First-principles data

AlAuScLi in F-43m
functional: r²SCAN
ΔH_f: -0.70 eV/atom

MgTaC2O5 in C2/m
functional: r2SCAN+rVV10
ΔH_f: -2.09 eV/atom